(001)-oriented Ag3Sn4 surface (C2/m), thickness t = 11.1 Å; DFT-PBEsol; surface energy γ 0.7 J/m^2
(100)-oriented K2MgGeS4 surface (I-42m), thickness t = 3.8 Å; DFT-r2SCAN; surface energy γ 0.3 J/m^2
(11-20)-oriented NiTe surface (R3m), thickness t = 20.7 Å; DFT-PBEsol; surface energy γ 0.7 J/m^2
Ru2NiAl2 (I4mm), (110) surface, 4.2 Å film; HSE12 (remark: doubtful: it includes the strain energy of another functional's geometry); surface energy γ 2.2 J/m^2
(100)-oriented Ga3Al2P5 surface (Imm2), thickness t = 3.9 Å; DFT (LDA) (remark: doubtful: it includes the strain energy of another functional's geometry); surface energy γ 0.8 J/m^2
(0001)-oriented TaAlSi surface (P3212), thickness t = 11.2 Å; WC (remark: doubtful: it includes the strain energy of another functional's geometry); surface energy γ 2.2 J/m^2
(010)-oriented CaPtSi surface (P21/c), thickness t = 5.7 Å; DFT-r2SCAN; surface energy γ 1.1 J/m^2
(100)-oriented TaAsTe surface (Immm), thickness t = 3.6 Å; vdW-DF-C09 (remark: doubtful: it includes the strain energy of another functional's geometry); surface energy γ 1.2 J/m^2
BaCaC2O6 (P21/m), (010) surface, 10.4 Å film; HISS (remark: doubtful: it includes the strain energy of another functional's geometry); surface energy γ 0.8 J/m^2
(100)-oriented Zr2TiO6 surface (P42/mnm), thickness t = 9.5 Å; HISS (remark: doubtful: it includes the strain energy of another functional's geometry); surface energy γ 1.2 J/m^2
GaAl4N2P3 (I-4m2), (100) surface, 5.4 Å film; DFT-r2SCAN; surface energy γ 1.1 J/m^2
(100)-oriented La4GaSb surface (C2/c), thickness t = 4.1 Å; HISS (remark: doubtful: it includes the strain energy of another functional's geometry); surface energy γ 1.0 J/m^2
BaMg2AuSi (I4mm), (100) surface, 4.5 Å film; DFT-r2SCAN; surface energy γ 0.9 J/m^2
(100)-oriented YZrBi surface (I4/mmm), thickness t = 4.3 Å; HSE03+SOC (remark: doubtful: it includes the strain energy of another functional's geometry); surface energy γ 1.3 J/m^2
(10-11)-oriented Al surface (R-3m), thickness t = 12.2 Å; DFT-PBEsol; surface energy γ 0.9 J/m^2; vs experiment: Al (Fm-3m): mean surface energy = 1.1 J/m² (300 K, approximate)
(100)-oriented BaCuSi surface (P4/nmm), thickness t = 8.3 Å; rVV10 (remark: doubtful: it includes the strain energy of another functional's geometry); surface energy γ 0.8 J/m^2
(111)-oriented WIr3 surface (Pm-3m), thickness t = 6.7 Å; DFT-HSE06 (remark: doubtful: it includes the strain energy of another functional's geometry); surface energy γ 2.7 J/m^2
(101)-oriented Ti4TaCo5 surface (P4/mmm), thickness t = 11.4 Å; PET-OMat-S (machine-learned potential); surface energy γ 2.2 J/m^2
(110)-oriented K2MnH6 surface (Fm-3m), thickness t = 8.6 Å; PET-OMat-S (machine-learned potential); surface energy γ 0.2 J/m^2
(100)-oriented Pb4CdS5 surface (Immm), thickness t = 8.2 Å; vdW-DF2 (remark: doubtful: it includes the strain energy of another functional's geometry); surface energy γ 0.3 J/m^2
(100)-oriented NdRu2P2 surface (I4/mmm), thickness t = 4.0 Å; DFT-PBEsol (remark: not the ground state; doubtful: the run may have ended in a false, metastable or unconverged electronic or spin state); surface energy γ 2.4 J/m^2
(110)-oriented Fe2CoAl surface (F-43m), thickness t = 6.0 Å; DFT-HSE06 (remark: doubtful: it includes the strain energy of another functional's geometry); surface energy γ 1.7 J/m^2
(010)-oriented Nb2Mo3Si10 surface (Fmmm), thickness t = 8.0 Å; HSE03 (remark: doubtful: it includes the strain energy of another functional's geometry); surface energy γ 2.2 J/m^2
(100)-oriented Fr2WOCl5 surface (I4mm), thickness t = 10.7 Å; r2SCAN+rVV10; surface energy γ 0.2 J/m^2
(110)-oriented TiB surface (Pnma), thickness t = 5.4 Å; DFT-r2SCAN; surface energy γ 3.3 J/m^2
CaLa (P4/nmm), (110) surface, 7.9 Å film; DFT-r2SCAN; surface energy γ 0.6 J/m^2
(110)-oriented In2AlAs3 surface (C2221), thickness t = 11.3 Å; PET-OMAD-S (machine-learned potential); surface energy γ 0.8 J/m^2
(001)-oriented PtNiZn3 surface (C2/c), thickness t = 8.6 Å; HSE12s+SOC (remark: doubtful: it includes the strain energy of another functional's geometry); surface energy γ 1.3 J/m^2
(0001)-oriented In2Se surface (P63/mmc), thickness t = 22.5 Å; DFT-PBEsol; surface energy γ 0.3 J/m^2
MoPt3Ni3 (P63/m), (0001) surface, 10.7 Å film; DFT-HSE06 (remark: doubtful: it includes the strain energy of another functional's geometry); surface energy γ 1.9 J/m^2
(10-10)-oriented TiCu2 surface (P6/mmm), thickness t = 7.3 Å; PET-OMat-S (machine-learned potential); surface energy γ 2.0 J/m^2
NaVF4 (P21/c), (001) surface, 7.3 Å film; DFT-r2SCAN; surface energy γ 0.6 J/m^2